Simulation summary

crystal & case & theory & remark & mean Born effective charge of Al along a [e] & mean Born effective charge of Al along b [e] & mean Born effective charge of Al along c [e] & mean Born effective charge of O along a [e] & mean Born effective charge of O along b [e] & mean Born effective charge of O along c [e] \\
\hline
perovskite SrZrO3 with 1 Al for Zr and 1 interstitial H in 8 formula units & lowest arrangement found, stress-free, space group P1, pseudocubic axes a ≤ b ≤ c & PBEsol on r2SCAN+rVV10 geometries & not checked against measurements & 3.62 & 3.63 & 3.67 & -2.75 & -2.60 & -2.72 \\